{"compound": "Sc2HfNiCu2Al3", "space_group": "Cm", "system": "neutral antisite nickel on the copper sublattice, supercell size: 27 atoms", "method": "BEEF-vdW", "electronic DOS in a window of about ±0.4 eV centered on the Fermi energy [states/eV per atom]": 0.583}